Crystal	Space group	Method	Result
rhombohedral La8Ir3PdTe4	R-3m	r2SCAN+rVV10	iridium electric field gradient (V_zz) -8.46 ×10²¹ V/m²; EFG asymmetry (Ir) 0.27; magnitude of C_Q(Ir) 167 MHz; maximum iridium nuclear quadrupole resonance (NQR) frequency 84.5 MHz
rhombohedral NaAuI2	R-3m	r2SCAN+rVV10	gold electric field gradient (V_zz) -37.4 ×10²¹ V/m²; EFG asymmetry (Au) 0.00